Calculated properties

| Formula | Space group | Functional | Lowest q = 0 optical phonon frequency ν_opt (minus sign if imaginary) [cm^-1] |
|---|---|---|---|
| Ni2In3Al | Cmmm | PET-OMat-S (machine-learned potential) | 70.21 |
| NiCuSn2 | Pnnm | SevenNet-0 (machine-learned potential) | 33.45 |
| BaHfO6PbSr | No. 25 | SevenNet-0 (machine-learned potential) | -101.9 |
| Al7CuNb2Ta | No. 8 | PET-OMAD-S (machine-learned potential) | 104.5 |